near-interfacial V_O in an amorphous Al2O3/SiO2 bilayer, both layers amorphous, 6.1 Å into the amorphous SiO2 from interface 1, total charge 0, reaction: among the atoms of Si-Si + a free H atom, a step that forms Si-H / HISS (remark: one path at one site in one model; not checked against measurements) / EFS − EIS -3.56 eV
regular O atom near the interface of SiO2 on 4H-SiC(1-100), 2.0 Å into the amorphous SiO2 from interface 1, total charge +1, reaction: among the atoms of H in a bond of the channel, a step that breaks C-H and forms O-H / hybrid DFT (HSE06) (remark: one path at one site in one model; the products have a lower arrangement; not checked against measurements) / EFS − EIS 0.20 eV
ordinary Si-Si bond near the interface between SiO2 and Si(001) (model 3), 1.6 Å into the Si from interface 1, total charge 0, reaction: Si-Si + H2S → Si-SH + H-Si / r²SCAN+rVV10 (remark: one path at one site in one model; an end point may not be fully relaxed; the products have a lower arrangement; not checked against measurements) / EFS − EIS 1.06 eV
near-interface Si dangling bond with three Si back-bonds at HfSiO4/Si(001), 0.5 Å into the Si from interface 2, the lower (001) face of Si against HfSiO4, total charge 0, reaction: Si• + H2O → Si-OH + H / RPBE (remark: one path at one site in one model; the released atom ends up bonded, not free; an end point may not be fully relaxed; the path dips below its start; the path dips below its end; not checked against measurements) / EFS − EIS -0.14 eV
near-interface Ga dangling bond backed by three N, SiO2 on the polar faces of Al0.25Ga0.75N, 0.6 Å into the Al0.25Ga0.75N from interface 1, the metal face, (0001), of Al0.25Ga0.75N against SiO2, total charge 0, reaction: among the atoms of Ga-H + H2O, a step that breaks Ga-H, Ga-O and O-H and forms Al-O, Ga-O and H-H / RPBE (remark: one path at one site in one model; may include a change elsewhere in the stack; not checked against measurements) / EFS − EIS 0.87 eV
a regular Si-O bond near the interface of amorphous HfO2 on amorphous SiO2, 1.3 Å into the amorphous SiO2 from interface 1, total charge 0, reaction: among the atoms of Si-O + NH3, a step that breaks Hf-O, Hf-O, Si-O, Si-N and N-H and forms Si-N and O-H / RPBE (remark: one path at one site in one model; may include a change elsewhere in the stack; not checked against measurements) / EFS − EIS 0.42 eV
near-interface Ga dangling bond backed by three N, SiO2 on the polar faces of GaN, 0.7 Å into the GaN from interface 1, the Ga face, (0001), of GaN against SiO2, total charge 0, reaction: among the atoms of Ga-H + HF, a step that breaks Ga-H and F-H and forms Ga-F, Ga-H and H-H / DFT (r2SCAN) (remark: one path at one site in one model; an end point may not be fully relaxed; the path dips below its start; the path dips below its end; not checked against measurements) / EFS − EIS 0.08 eV
a Si dangling bond (backed by two Si and one O) near the interface of Al2O3 on Si(001), 0.6 Å into the Si from interface 2, the lower (001) face of Si against Al2O3, total charge 0, reaction: Si• + HCl → Si-Cl + H / RPBE (remark: one path at one site in one model; the released atom ends up bonded, not free; an end point may not be fully relaxed; the path dips below its start; the path dips below its end; not checked against measurements) / EFS − EIS -0.90 eV